First-principles data

We ran r²SCAN with HSE06 band edges on P incorporated on the O sublattice in monoclinic ZrO₂ (Wyckoff position 4e, coordinated by 3 Zr and 1 O at an average distance of 2.21 Å) (remark: the host's gap may be too narrow; this method missed its lab check) and found that its (3+/+) level relative to the valence band maximum is 2.89 eV, its (3+/+) level's depth below the conduction band minimum is 2.32 eV, its (+/-) level relative to the valence band maximum is 3.38 eV and its (+/-) level's depth below the conduction band minimum is 1.83 eV.
When a Cl atom (bonded to Hf, and to 2 Hf of the surface) of intact adsorbed HfCl4 on clean monoclinic HfO₂(1̄11) surface (adsorption density 0.76 nm⁻²) is calculated with r²SCAN ΔSCF on r²SCAN+rVV10 geometries (remark: its lab check passed, but had no case like this; partly dissociated, with a bond stretched by over 18%), the Cl 2p3/2 core ionization energy (relative to the vacuum level of the surface with no adsorbate, calibrated using one experimental peak) is 203.82 eV.
When a Si dangling bond (back-bonded to two Ge and one Si) near the HfO₂/SiO₂/Si₀.₇₅Ge₀.₂₅(001) interface with Si₀.₇₅Ge₀.₂₅ strained to Si (0.6 Å into the Si0.75Ge0.25 from interface 4, the lower (001) face of Si0.75Ge0.25 against SiO2, total charge -1, reaction: Si-H + H in a bond of the channel → bare Si + H2) is calculated with HSE06 (remark: one path at one site in one model; the bonds that change differ from those named; this method missed its lab check), the forward activation energy is 1.07 eV, the activation energy of the reverse reaction is 0.38 eV and the total-energy change from initial to final state is 0.69 eV.
When monoclinic (P21/c) ZrO2 with uncompensated vacancies on 6.25% of the O sites (stress-free, Zr32O60 cell) is calculated with LDA (remark: not checked against measurements), the ΔE relative to the polar Pca2_1 phase is -26.4 meV per formula unit.